Calculated properties

gas-phase reaction Si(OCH3)3(CH2CH2CH3) + Si(OH)3(Si(OH)3) → Si(OCH3)2(Si(OH)3)(CH2CH2CH3) + Si(OH)3(OCH3), second reactant: a molecular model of an oxygen vacancy, which is an Si-Si bond; surface modeled: silica by ωB97X-D3(BJ) → reaction entropy at 298 K and 1 bar 1.0 J/(mol K), zero-point contribution to the reaction enthalpy 0.4 kJ/mol
the gas-phase dissociation AlMe2(NMe3) → AlMe(NMe3) + CH3 by B2GP-PLYP-D3(BJ)//ωB97X-D3(BJ) (remark: not checked against measurements) → bond dissociation energy at 0 K 2.30 eV
amorphous In-Ga-Zn oxide (In:Ga:Zn = 3:1:1), O atom (bonded to 2 In and 2 Zn; 3.12 Å from the defect) at an O vacancy (charge 0; the missing O was bonded to 2 In, 1 Ga and 1 Zn; nearest metals In at 1.4 Å, Ga at 1.7 Å, Zn at 2.5 Å, In at 2.5 Å and In at 3.7 Å) by LAK on r2SCAN geometries (remark: such values missed their lab check; a learned potential made the glass) → quadrupole coupling C_Q of ¹⁷O 2.27 MHz
surface reaction C2H5_ads → CH3_ads + CH2_ads over Ir(111) by harmonic transition-state theory on rev-vdW-DF2 (remark: this method missed its lab check on barriers) → log10 of the forward rate constant in s⁻¹ (200 °C) -1.2, log10 of the forward rate constant in s⁻¹ (300 °C) 1.3, log10 of the forward rate constant in s⁻¹ (400 °C) 3.1, log10 of the backward rate constant in s⁻¹ (300 °C, per site at unit coverages) 1.0
the gas-phase ion-pair formation e⁻ + B2Cl4 → BCl2⁺ + BCl2⁻ + e⁻, parent molecule: diboron tetrachloride by B2GP-PLYP-D3(BJ)//ωB97X-D3(BJ) (remark: not checked against measurements) → thermochemical threshold energy at 0 K 10.34 eV
gas-phase abstraction Pt(MeCp)(CH3)3 + CH3 → Pt(MeCp)(CH2)(CH3)2 + CH4 by PW6B95-D3(BJ)//ωB97X-D3(BJ) (remark: the same calculation in ωB97M-V missed its lab check on transition metals' reaction enthalpies) → reaction enthalpy at 298 K -25.9 kJ/mol
WOF4 adsorbed on hydroxylated α-Al2O3(0001), with 15.3 bridging OH per nm², coverage 0.73 per nm², intact by ωB97M-V//r2SCAN+rVV10 (remark: not checked against measurements) → adsorption energy (negative if bound) -1.44 eV
Pb(NO3)(H2O)4+ + NO3- = Pb(NO3)2(H2O)2 + 2 H2O (in aqueous solution), ligand, in any protonation state: nitrate by r2SCAN-D4/SMD//B3LYP-D4 with 12 explicit outer waters (remark: the same calculation in ωB97M-V/SMD missed its lab check; the method's mean absolute error on like measurements is 1.9 log units) → log10 of the binding constant at 25 °C 2.3
polar orthorhombic (Pca21) Hf0.5Zr0.5O2 with Ce on 6.25% of the cation sites, +1% biaxially strained (111) film, disorder represented by a single Hf15Zr15Ce2O64 SQS, concerted polarization flip via Pbcm as the oxygens pass between cations from one side of their plane to the other by DFT (PBEsol) (remark: not checked against measurements) → switching barrier 157.3 meV per formula unit, energy of the reversed state relative to the start, with the dopants left in place -3.0 meV per formula unit, spontaneous polarization (half the charge switched along c) 70.0 μC/cm²
amorphous In-Ga-Zn oxide (In:Ga:Zn = 1:3:6), Zn atom (neighbours O at 2.00, 2.02, 2.03, 2.10 and 2.29 Å; H at 1.79 Å; nearest metal Ga at 2.87 Å; 1.79 Å from the defect) at interstitial H (charge 0; as H on metal; nearest metals Zn at 1.8 Å, Ga at 2.8 Å, Zn at 2.9 Å, Zn at 3.0 Å and Zn at 3.2 Å) by r2SCAN meta-GGA (remark: a learned potential made the glass; the structure isn't a minimum in HSE06; the isotropic part lacks core polarization; this form is never the stable one in HSE06) → isotropic ⁶⁷Zn hyperfine coupling -20.6 MHz, principal ⁶⁷Zn hyperfine value (smallest in size) 2.2 MHz, principal ⁶⁷Zn hyperfine value (middle in size) -28.1 MHz, principal ⁶⁷Zn hyperfine value (largest in size) -35.8 MHz
a-Ta45Al30C25, melt-quenched, static structure by r2SCAN + Kubo-Greenwood on PBEsol geometries (remark: this method missed its lab check on glasses; some light atoms bonded to each other; a learned potential made the glass) → residual resistivity 209 μΩ cm
the aqueous cleavage of the Si-Si bond of Si(OSiH3)2(SiH3)-SiH3 (a cluster model of silicon under its native oxide) by F⁻, 3 further explicit waters, etchant at 1 mol/L, associative path by PBE0-D3(BJ)/SMD//B3LYP-D4 (remark: this method missed its lab check; rough, as its top isn't a saddle) → Gibbs energy barrier at 25 °C (largest rise from the reactants or any minimum reached first) 73.9 kJ/mol, log10 of the Eyring rate per bond in s⁻¹ (25 °C, 1 mol/L of etchant) -0.2
aqueous [WO2Cl(OH)2(H2O)]⁻, distorted octahedral, singlet by B3LYP-D4/C-PCM with no outer waters → bond length from W to Cl 2.648 Å, bond length from W to oxo 1.741 Å, bond length from W to hydroxide 1.948 Å, bond length from W to water 2.444 Å
amorphous InGaZnO4 with a low mass density of 5.53 g cm⁻³, Ga atom (bonded to 4 O; to 5 O without the defect; 2.09 Å from the defect) at an O vacancy (charge +2; the missing O was bonded to 3 In and 1 Ga; nearest metals Ga at 2.1 Å, In at 2.4 Å, In at 2.4 Å, In at 2.6 Å and In at 3.1 Å) by LAK on r2SCAN geometries (remark: such values missed their lab check; a learned potential made the glass) → quadrupole coupling C_Q of ⁷¹Ga 14.2 MHz
gaseous CoF2(NH2), name: amidodifluorocobalt by B2GP-PLYP-D3(BJ)//ωB97X-D3(BJ) (remark: not checked against measurements) → vertical ionization energy 10.53 eV, vertical electron affinity 2.59 eV
an extra Na atom in organosilicate glass (SiCOH) with one methyl group to three Si, charge 0, mean over cells by r2SCAN meta-GGA (remark: not checked against measurements; the glass is a bond-switching model; charge or spin leaves the guest in some cells) → barrier to migrate 10 Å from its lowest site 0.47 eV
a-Al2O3/a-Si3N4 stack, mean line of the regular N atoms inside the amorphous Si3N4 in a stack by PBEsol on HSE06 geometries (remark: one small model of the interface) → standard deviation over atoms of the initial-state N 1s shift 0.52 eV
the reaction Al(CH3CH(CH2)CH3)2(Me-amd)* → Al(CH3CH(CH2)CH3)2* + Me-amd* on Al/Sc-terminated Al3Sc(111), Me-amd: N,N'-dimethylacetamidinate by harmonic transition-state theory on optB88-vdW//rev-vdW-DF2 (remark: the same calculation in rev-vdW-DF2 missed its lab check on barriers) → log10 of the forward rate constant in s⁻¹ (200 °C) 10.2, log10 of the forward rate constant in s⁻¹ (300 °C) 10.6, log10 of the forward rate constant in s⁻¹ (400 °C) 10.9, log10 of the backward rate constant in s⁻¹ (300 °C, per site at unit coverages) 6.4, log10 of the reaction probability per collision from the gas (300 °C) 0.0
amorphous indium gallium zinc oxide with an atomic ratio of In:Ga:Zn = 3:2:1, H atom (neighbours Ga at 1.76 Å (which has 2 O), In at 2.00 Å (5 O), In at 2.35 Å (5 O); nearest O at 2.55 and 2.72 Å) at an O vacancy holding one H (charge 0; as H on metal; the missing O was bonded to 2 In and 1 Ga; nearest metals Ga at 1.9 Å, In at 2.0 Å, In at 2.3 Å, Ga at 3.3 Å and Zn at 3.4 Å) by LAK on r2SCAN geometries (remark: a learned potential made the glass; it may ionize in a larger cell; this form is never the stable one in HSE06) → net s spin on the atom (in its PAW sphere) 0.018 electrons
gas-phase dissociative electron attachment e⁻ + HfMe(NMe2) → Hf(NMe2) + CH3⁻ by ωB97M-V//ωB97X-D3(BJ) (remark: not checked against measurements; the spin-orbit correction may lower a closed shell slightly too much) → thermochemical threshold energy at 0 K 2.97 eV
Na + Ge system (two neutral atoms in free space), interaction energy as a fraction of the bare internuclear repulsion, lowest state identified by scalar-relativistic r2SCAN (remark: not checked against measurements) → screening function (0.15 Å apart) 0.345, screening function (0.2 Å apart) 0.266, screening function (0.25 Å apart) 0.212, screening function (0.3 Å apart) 0.167, screening function (0.35 Å apart) 0.132, screening function (0.4 Å apart) 0.105
tellurium-doped tetragonal-phase HfO2 (P42/nmc), doping level 3.12% of cation sites, zero pressure, one Hf31TeO64 SQS by HSE06 hybrid DFT (remark: not checked against measurements; the tetragonal cell is distorted, and is tetragonal only on average) → shortest edge of the pseudocubic cell 5.078 Å, middle edge of the pseudocubic cell 5.101 Å, longest edge of the pseudocubic cell 5.211 Å
wurtzite GaN in P63mc, Ga on N's site, charge 0, spin 1, about C3v symmetry, nucleus: Ga with 4 Ga at 2.22 to 2.31 Å, part of the defect and with the most spin by HSE06 hybrid DFT (remark: the isotropic part lacks core polarization) → principal ⁶⁹Ga hyperfine value (smallest in size) -27.7 MHz, principal ⁶⁹Ga hyperfine value (middle in size) -27.7 MHz, principal ⁶⁹Ga hyperfine value (largest in size) -236 MHz
clean (0001) facet of Ru, reaction RuCp2 → C10H9Ru* + H* (by C-H scission; RuCp2 = bis(cyclopentadienyl)ruthenium) at a full inhibitor layer of butanal (bound by butanal → C4H7O* + ½ H2; 3.8 per nm²), less one molecule per cell,, at a gas pressure of 10 Pa, in a 1.57 nm² simulation cell by transition-state theory on r2SCAN+rVV10 (remark: not checked against measurements; assumes that the H is carried off; the inhibitors move aside, over an unknown barrier; with estimated vibrations) → log10 of the net rate per site in s⁻¹, ignoring competing reactions (150 °C) 4.2, log10 of the net rate per site in s⁻¹, ignoring competing reactions (250 °C) 4.2, log10 of the net rate per site in s⁻¹, ignoring competing reactions (350 °C) 4.1
m-zirconium dioxide, C replacing O (C(O)), charge +1, spin 1/2, on the O site with 3 Zr at a mean 2.09 Å, about C1 symmetry, nucleus: Zr with 7 O at 2.04 to 2.31 Å, 3.22 Å from the atom with the most spin by HSE06 hybrid DFT (remark: this charge is never the stable one; the isotropic part is numerically unsure by about 3 MHz; the isotropic part lacks core polarization) → principal ⁹¹Zr hyperfine value (smallest in size) -10.2 MHz, principal ⁹¹Zr hyperfine value (middle in size) -10.3 MHz, principal ⁹¹Zr hyperfine value (largest in size) -15.2 MHz
I in place of one N atom 4.8 Å below the N-terminated ε-TaN(10-11) surface by RPBE on rescaled rev-vdW-DF2 geometries (remark: the same calculation in rev-vdW-DF2 missed its lab check on pure metals) → substitution energy (I taken from gaseous HI minus ½ H2, N returned to gaseous NH3 minus 3/2 H2) 10.41 eV
the aqueous cleavage of the B-O bond of B(OH)2-OH by H2O2 (keeping its O-O bond), 3 further explicit waters, etchant at 1 mol/L, associative path by ωB97M-V/SMD//B3LYP-D4 (remark: this method missed its lab check; in ωB97M-V/SMD it lies below a neighboring minimum, so is no barrier from that side) → Gibbs energy of the first transition state relative to the separated reactants (B-O forms and H transfer, 25 °C) 60.0 kJ/mol, Gibbs energy of the second transition state relative to the separated reactants (H transfer, 25 °C) 53.8 kJ/mol
a-Si2N2O, one H2 molecule by rev-vdW-DF2 on r2SCAN+rVV10 geometries (remark: not checked against measurements; a learned potential made the glass) → barrier to permeation (highest point of the easiest path through the glass, relative to the free gas, median over 5 cells) 1.19 eV, barrier to diffusion (highest point of the easiest path through the glass, relative to the lowest site, median over 5 cells) 1.29 eV
the gas-phase dissociative electron attachment e⁻ + RhCl(PF3) → RhCl + PF3⁻ by PBE0-D3(BJ)//ωB97X-D3(BJ) (remark: not checked against measurements; a ground state's spin is unsure) → thermochemical threshold energy at 0 K 2.11 eV
bixbyite indium(III) oxide in Ia-3, Ga-vacancy pair (Ga(In)–Va(In)), charge 0, spin 1/2, on the In site with 6 O at a mean 2.19 Å and the In site with 6 O at a mean 2.19 Å, about C1 symmetry, nucleus: In with 6 O at 2.09 to 2.49 Å, 2.49 Å from the atom with the most spin by DD-PBE0 on HSE06 geometries → quadrupole coupling eQVzz/h of ¹¹⁵In 276 MHz, net spin on the atom (in its Voronoi cell) -0.001 electrons
monoclinic HfO2 in P21/c, Ru on Hf's site, charge -1, spin 1/2, about C1 symmetry, nucleus: Hf with 7 O at 2.04 to 2.25 Å, 3.32 Å from the atom with the most spin by PBEsol on HSE06 geometries (remark: hardly checked against measurements for such a metal; the isotropic part lacks core polarization) → isotropic ¹⁷⁷Hf hyperfine coupling a 13.4 MHz, axial ¹⁷⁷Hf hyperfine coupling b (A∥ = a + 2b) 0.73 MHz
gaseous Se(SiMe3)2, name: bis(trimethylsilyl)selenium by binary-encounter-Bethe (BEB) theory on Hartree-Fock orbitals with an ωB97M-V threshold (remark: not checked against measurements) → total electron-impact ionization cross section at 10 eV 0.539 Å², total electron-impact ionization cross section at 12 eV 1.56 Å², total electron-impact ionization cross section at 15 eV 4.26 Å², total electron-impact ionization cross section at 20 eV 11.0 Å², total electron-impact ionization cross section at 30 eV 20.1 Å², total electron-impact ionization cross section at 50 eV 27.0 Å²